First-principles data

Crystal	Space group	Method	Remark	Heat of formation [eV atom⁻¹]
Ga₃AgAu₄Ca₂	P4̄m2	GGA-PBEsol	-	-0.51
AgYMg₄	Pmma	r²SCAN-L	doubtful: it includes the strain energy of another functional's geometry	-0.12
VTiHfSe₆	Cm	rVV10	-	-0.97
ordered Cd₀.₈Hg₀.₂O	C2/m	GGA-PBEsol	-	-0.89